Calculated properties

crystal  case  theory  remark  Rice-Wang change in the work of separation per solute atom (negative if embrittling) (solute at its most stable site on either fracture surface) [eV]
P at the Σ7 (321)[-111] symmetric tilt grain boundary in bcc Mo  one solute atom per 0.93 nm²  DFT-PBEsol  only its sign in r2SCAN was checked against measurements  -0.95